RPBE gives Cl substituting for Al at the Σ7 (321)[-111] symmetric tilt grain boundary in CsCl-type NiAl (one solute per 0.92 nm² of boundary area) (remark: not checked against measurements) an effect of solute on work of separation, per solute atom, Rice-Wang (positive = cohesion-enhancing, negative = embrittling), ground-state solute site on either fracture surface of -3.29 eV. r2SCAN predicts that O impurity in the Σ5 (001) twist GB of fcc Cu (one solute per 0.64 nm² of boundary area) (remark: only its sign was checked against measurements) has an effect of solute on work of separation, per solute atom, Rice-Wang (positive = cohesion-enhancing, negative = embrittling), ground-state solute site on either fracture surface of -1.45 eV and a segregation-induced change in ideal work of fracture per unit area, solute at its most stable site on either fracture surface of -0.36 J m-2. RPBE predicts that silver at the sigma-3 (110) CSL twist boundary of body-centred cubic Mo (one solute per 0.84 nm² of boundary area) (remark: only its sign in r2SCAN was checked against measurements) has a Rice-Wang change in work of separation per solute atom, solute left in its as-cleaved position (negative if embrittling) of -1.39 eV. RPBE predicts that H at the Cu(111)/Ta₂N(0001) coincidence interface (trigonal Ta₂N, Ta-terminated) (one solute per 0.72 nm² of interface, lattice-matched at 13:9 surface cells with a 13.9° twist, mismatch strain of -1.2% and -1.2% taken up by Ta₂N) (remark: the same calculation in r2SCAN missed its lab check; an idealized interface, with no sites tried inside the Ta2N; the conductor would break within itself first) has a solute-induced change in the work of separation per solute atom in the Rice-Wang model, solute on the Cu side after fracture (negative = embrittling) of -0.13 eV. r2SCAN gives Mn-doped Ir Σ5 (310)[001] symmetric tilt grain boundary (fcc) (one solute per 0.94 nm² of boundary area) (remark: only its sign was checked against measurements) a Rice-Wang change in work of separation per solute atom, solute left in its as-cleaved position (negative if embrittling) of 0.00 eV and a solute-induced change in work of separation, without solute migration to a more stable surface site of 0.00 J m-2. RPBE gives Mo at the symmetric [1-100] tilt grain boundary with (11-23) boundary plane in hcp Ru (one solute per 0.83 nm² of boundary area) (remark: only its sign in r2SCAN was checked against measurements) a Rice-Wang change in work of separation per solute atom, solute left in its as-cleaved position (negative if embrittling) of 0.29 eV. RPBE gives Ru impurity in the Σ5 (001) twist GB of fcc Rh (one solute per 0.72 nm² of boundary area) (remark: only its sign in r2SCAN was checked against measurements) an effect of solute on work of separation, per solute atom, Rice-Wang (positive = cohesion-enhancing, negative = embrittling), ground-state solute site on either fracture surface of -0.04 eV. PBEsol gives S on W sites at the (211) twin boundary in C11b WSi₂ (one solute per 0.85 nm² of boundary area) (remark: not checked against measurements) a Rice-Wang change in work of separation per solute atom, solute left in its as-cleaved position (negative if embrittling) of -2.62 eV. PBEsol gives substitutional Cl on the Al sublattice at the Σ5 (310)/[001] STGB in θ-CuAl₂ (one solute per 0.91 nm² of boundary area) (remark: not checked against measurements) a Rice-Wang change in work of separation per solute atom, solute left in its as-cleaved position (negative if embrittling) of -1.58 eV. PBEsol gives interstitial N at the metastable form of the coincidence interface of tetragonal MoSi2(110) with O-terminated α-quartz SiO2(0001) (one solute per 1.59 nm² of interface, lattice-matched at 9:7 surface cells with a 19° twist, mismatch strain of 4.4% and 4% taken up by SiO₂) (remark: the same calculation in r2SCAN missed its lab check; an idealized interface, with no sites tried inside the SiO2; the partner has distorted; the clean interface may be only metastable; the conductor would break within itself first; the fracture surfaces are metastable; the bare oxygen-rich face may have a lower form) a Rice-Wang ΔW_sep per solute, solute retained on the cleaved MoSi₂ surface (< 0 embrittling) of 0.29 eV. PBEsol gives Cu substituting for Co at the coincidence interface of Si-terminated CoSi2(111) with N-terminated WC-type TaN(0001) (one solute atom per 0.86 nm², matched at 7:12 surface cells, rotated by 10.9°, TaN strained by -2.2% and -2.2%) (remark: the same calculation in r2SCAN missed its lab check; an idealized interface, with no sites tried inside the TaN; a lower structure may exist; the clean interface may be only metastable; the conductor would break within itself first; the fracture surfaces are metastable) a Rice-Wang ΔW_sep per solute, solute retained on the cleaved TaN surface (< 0 embrittling) of 1.15 eV. PBEsol gives Te-doped Ag Σ5 (210)[001] symmetric tilt grain boundary (fcc) (one solute per 0.75 nm² of boundary area) (remark: only its sign in r2SCAN was checked against measurements) an effect of solute on work of separation, per solute atom, Rice-Wang (positive = cohesion-enhancing, negative = embrittling), ground-state solute site on either fracture surface of -1.14 eV. RPBE predicts that Co segregated to the coincidence interface between Ru(0001) and Ta-terminated TaN(0001) in the WC structure (one solute per 1.01 nm² of interface, lattice-matched at 16:13 surface cells with a 13.9° twist, mismatch strain of 2.2% and 2.2% taken up by TaN) (remark: the same calculation in r2SCAN missed its lab check; an idealized interface, with no sites tried inside the TaN; the conductor would break within itself first) has a solute-induced change in the work of separation per solute atom in the Rice-Wang model, solute on the Ru side after fracture (negative = embrittling) of 0.26 eV. r2SCAN gives interstitial H at the coincidence interface of NiAl(110) with O-terminated α-quartz SiO2(0001) (one solute atom per 1.74 nm², matched at 15:8 surface cells, rotated by 30°, SiO2 strained by 2.9% and 0.8%) (remark: this method missed its lab check; an idealized interface, with no sites tried inside the SiO2; the partner has distorted; the conductor would break within itself first; the fracture surfaces are metastable; the bare oxygen-rich face may have a lower form) a Rice-Wang ΔW_sep per solute, solute retained on the cleaved NiAl surface (< 0 embrittling) of 0.02 eV and a change in work of separation per unit area, solute on the NiAl fracture surface of 0.00 J m-2. PBEsol gives interstitial H at the coincidence interface of RuAl(110) with Si-terminated 3C-SiC(111) (one solute atom per 1.64 nm², matched at 13:20 surface cells, rotated by 16.1°, SiC strained by 0.8% and -1.3%) (remark: the same calculation in r2SCAN missed its lab check; an idealized interface, with no sites tried inside the SiC; includes a transfer of charge that parted faces wouldn't have) a Rice-Wang ΔW_sep per solute, solute retained on the cleaved SiC surface (< 0 embrittling) of -1.05 eV. RPBE predicts that Si at the coincidence interface of Cu(111) with Ta-terminated WC-type TaN(0001) (one solute atom per 0.66 nm², matched at 4:3 surface cells, rotated by 30°, TaN strained by -0.6% and -0.6%) (remark: the same calculation in r2SCAN missed its lab check; an idealized interface, with no sites tried inside the TaN; the conductor would break within itself first) has a solute-induced change in the work of separation per solute atom in the Rice-Wang model, solute on the Cu side after fracture (negative = embrittling) of 0.24 eV. RPBE gives Cl-for-Si substitution at the CSL interface of tetragonal MoSi₂(110) and TiN(111) (Ti-terminated) (one solute per 0.71 nm² of interface, lattice-matched at 4:9 surface cells with a 0.1° twist, mismatch strain of 0.9% and 0.6% taken up by TiN) (remark: the same calculation in r2SCAN missed its lab check; an idealized interface, with no sites tried inside the TiN; the conductor would break within itself first) a Rice-Wang ΔW_sep per solute, solute retained on the cleaved MoSi₂ surface (< 0 embrittling) of -3.31 eV. RPBE predicts that interstitial O at the coincidence interface of Al3Sc(111) with Si-terminated 3C-SiC(111) (one solute per 1.16 nm² of interface, lattice-matched at 4:13 surface cells with a 13.9° twist, mismatch strain of 4.1% and 4.1% taken up by SiC) (remark: the same calculation in r2SCAN missed its lab check; an idealized interface, with no sites tried inside the SiC; the conductor would break within itself first) has a Rice-Wang ΔW_sep per solute, solute retained on the cleaved Al₃Sc surface (< 0 embrittling) of -0.28 eV. RPBE predicts that N_i at the C54-TiSi₂(001)/TiN(111) CSL interface (Ti-terminated TiN) (1 solute atom/1.38 nm², supercell matching 7:19 surface cells, rotation θ = 4.2°, ε(TiN) = -3.1%, -3.6%, with a < b < c) (remark: the same calculation in r2SCAN missed its lab check; an idealized interface, with no sites tried inside the TiN; the host has moments that may be an artifact; the interface was relaxed in a higher electronic state; the conductor would break within itself first) has a Rice-Wang ΔW_sep per solute, solute retained on the cleaved TiSi₂ surface (< 0 embrittling) of -0.13 eV. r2SCAN predicts that interstitial O at the coincidence interface of Al3Sc(111) with Ta-terminated WC-type TaN(0001) (one solute atom per 0.87 nm², matched at 1:4 surface cells, rotated by 0°, TaN strained by -1.6% and -1.6%) (remark: this method missed its lab check; an idealized interface, with no sites tried inside the TaN; the host has moments that may be an artifact; the conductor would break within itself first) has a Rice-Wang ΔW_sep per solute, solute retained on the cleaved TaN surface (< 0 embrittling) of -2.36 eV and a change in work of separation per unit area, solute on the TaN fracture surface of -0.44 J m-2. RPBE predicts that Cl substituting for Ni at the Σ5 (310)[001] symmetric tilt grain boundary in fluorite NiSi2 (one solute atom per 0.92 nm²) (remark: not checked against measurements; a lower, rearranged form isn't counted; the fracture surfaces are metastable; the cut leaves faces that lie above the crystal's plain ones) has an effect of solute on work of separation, per solute atom, Rice-Wang (positive = cohesion-enhancing, negative = embrittling), ground-state solute site on either fracture surface of -3.43 eV. RPBE predicts that Pt at the coincidence boundary between Cu (111) and Ru (0001) (one solute per 0.72 nm² of interface, lattice-matched at 13:12 surface cells with a 16.1° twist, mismatch strain of -2.7% and -2.7% taken up by Ru) (remark: the same calculation in r2SCAN missed its lab check; an idealized interface, with no sites tried inside the Ru; the conductor would break within itself first) has a solute-induced change in the work of separation per solute atom in the Rice-Wang model, solute on the Ru side after fracture (negative = embrittling) of 0.83 eV. RPBE predicts that P replacing Si at the (110) twin boundary in NiSi with the MnP structure (one solute per 0.68 nm² of boundary area) (remark: not checked against measurements; the fracture surfaces are metastable) has an effect of solute on work of separation, per solute atom, Rice-Wang (positive = cohesion-enhancing, negative = embrittling), ground-state solute site on either fracture surface of -0.73 eV.